Calculated properties

[r2SCAN50] BaTi2HfO6 in Pmn21: calculated energy of the lowest unoccupied state relative to the highest occupied state = 6.691 eV, largest atomic spin magnetic moment = 0.774 μ_B
[MS0] Ga2SnI6 in R3, sheet, 1 layer (remark: doubtful: it includes the strain energy of another functional's geometry): formation energy per atom = -0.59 eV per atom
[rev-vdW-DF2] CoSc2Si2 in C2/m, No. 12: near-Fermi-level density of states (DOS, window half-width ≈ 0.4 eV) = 0.706 states/eV per atom
[r²SCAN] HgZn3SSe3 in P1: cell length a = 4.023 Å, cell length b = 7.007 Å, unit cell dimension c = 7.037 Å
[GGA-PBEsol] Mg2Si(100) in P4/nmm, No. 129, 10.3 Å thick film: near-Fermi-level density of states (DOS, window half-width ≈ 0.2 eV) = 0.363 states/eV per atom
[r²SCAN] HfNiPtZn in F-43m, No. 216, Ti incorporated on the Hf sublattice, x_Ti = 12.5%: cell length a = 6.199 Å, average distance from the impurity site to the 8 nearest atoms = 2.600 Å, per-atom volume change ΔV/V0 = -1.104 %
[r²SCAN] Al2GeSe in I-42d: cell length a = 5.719 Å, unit cell dimension c = 11.57 Å, calculated density = 3.609 g/cm^3, mean NN distance = 2.457 Å, minimum interatomic distance = 2.428 Å
[HSE] NiO4W in P2/c, No. 13, P incorporated on the Ni sublattice, 1 out of 4 (remark: not the ground state): calculated largest Eg near the Fermi energy = 1.402 eV, calculated energy of the lowest unoccupied state relative to the highest occupied state = 1.402 eV, net spin magnetic moment per cell = 5 μ_B, largest atomic spin magnetic moment = 1.768 μ_B [experiment: undoped NiO4W (wolframite, P2/c): band gap 2.97 eV]
[r²SCAN] B6Ni12Sr in R-3m, No. 166, Au incorporated on the Ni sublattice (3-fold site), x_Au = 4.17%: cell length a = 9.566 Å, unit cell dimension c = 7.409 Å, average distance from the impurity site to the 3 nearest atoms = 2.299 Å, per-atom volume change ΔV/V0 = 2.023 %
[HSE06+D3] F2MnS6 in C2/m, No. 12, freestanding sheet, 2L (remark: not the ground state): mean NN distance = 2.077 Å, distance between the outermost atomic planes = 8.800 Å, average layer spacing d_avg = 5.501 Å
[MS-B86bl] Mo2S8VZr in Pmm2, No. 25, Cl incorporated on the S sublattice (next to 2 Mo and 1 V), 1 out of 16 (remark: doubtful: it includes the strain energy of another functional's geometry): ΔE_sub = -0.27 eV
[r2SCAN+rVV10] MoS8Ti2Zr in C2/m, No. 12: average distance from S to its 3 nearest neighbors = 2.463 Å
[rev-vdW-DF2] Ir6Sc5Sn in C2/m, No. 12, Ti incorporated on the Sc sublattice (site 2 of 3), 1 out of 10: near-Fermi-level density of states (DOS, window half-width ≈ 0.4 eV) = 0.337 states/eV per atom
[HSE] Be2Hf(11-20) in P6/mmm, No. 191, 5.7 Å thick film (remark: doubtful: it includes the strain energy of another functional's geometry): surface energy per unit area = 2.71 J/m^2
[r2SCAN+D3(BJ)] Cl17PW6 in Imm2, No. 44, neutral Cl interstitial, 24 atoms per supercell: calculated largest Eg near the Fermi energy = 0.295 eV, calculated energy of the lowest unoccupied state relative to the highest occupied state = 0.291 eV
[HSE12s] Al2CuPd6(100) in Fmmm, No. 69, 8.0 Å thick film (remark: doubtful: it includes the strain energy of another functional's geometry): surface energy per unit area = 1.43 J/m^2
[HSE] Sc2ZnGa in P4/mmm, Sn substituting for Ga, 1 in 8: near-Fermi-level density of states (DOS, window half-width ≈ 0.4 eV) = 0.446 states/eV per atom
[GGA-PBEsol] N2ScY in C2, No. 5, C incorporated on the N sublattice (site 1 of 3), 1 out of 24: ΔE_sub = 4.10 eV
[GGA-PBEsol] ScAlGe in I4/mmm, Si substituting for Ge, 1 in 10: near-Fermi-level density of states (DOS, window half-width ≈ 0.4 eV) = 0.408 states/eV per atom
[GGA-PBEsol] BaCaCo2O5 in P4/mmm, No. 123 (remark: doubtful): cell volume per atom = 11.6 Å3/atom
[GGA-PBEsol] AgCoRu2(11-20) in P3m1, No. 156, 5.4 Å thick film (remark: doubtful): surface energy per unit area = 2.62 J/m^2
[PET-OMat-S+D3(BJ) (machine-learned potential)] AgGaP2S6 in C2, No. 5, freestanding sheet, 2L: energy of cleavage = 0.32 J/m^2
[optPBE-vdW] CdHgSe4Zn2 in P1, No. 1, Ga incorporated on the Zn sublattice (site 2 of 2), 1 out of 8 (remark: doubtful: it includes the strain energy of another functional's geometry): ΔE_sub = 0.76 eV
[r²SCAN] RhCo4 in R-3m, (10-11) surface, 8.8 Å film: total magnetic moment per atom = 1.66 μB per atom
[r2SCAN+rVV10+SOC] BiFSrZn in P4/nmm, No. 129, Sn incorporated on the Bi sublattice, 1 out of 8: ΔE_sub = -0.01 eV
[r²SCAN] Mo3Ru in Pm-3n, No. 223, neutral Ru vacancy, ruthenium-rich, 32 atoms/cell: formation energy = 3.01 eV
[PET-OMat-S (machine-learned potential)] Ta3Nb2VC6 in C2/m (remark: without LO-TO splitting): top zone-centre optical mode = 689 1/cm
[AM05] Pt8Cu in I4/mmm: near-Fermi-level density of states (DOS, window half-width ≈ 0.4 eV) = 1.358 states/eV per atom
[GGA-PBEsol] O4RhSb(010) in P2_1/c, No. 14, 9.2 Å thick film: surface energy per unit area = 1.37 J/m^2
[r²SCAN] GeLa3S2 in P-3m1, No. 164: formation energy per atom = -1.96 eV per atom
[r²SCAN] Co5IrSc6(010) in Cmmm, No. 65, 6.6 Å thick film (remark: doubtful): total magnetic moment per atom = 0.23 μB per atom
[r²SCAN] Cu2Rh7Sr3 in C2/m, No. 12, neutral Cu vacancy, 36 atoms per supercell: near-Fermi-level density of states (DOS, window half-width ≈ 0.4 eV) = 1.067 states/eV per atom